First-principles data

formula, space group, theory, mean density of states in a window of roughly ±0.2 eV centred on E_F [states/eV per atom], avg. Fermi velocity v_F [10⁵ m/s], spin polarization around the Fermi energy [%], largest local spin magnetic moment μ_spin [μ_B]
RhCo2Pt intermetallic, #119, r2SCAN+rVV10, 0.776, 3.386, -56.23, 2.122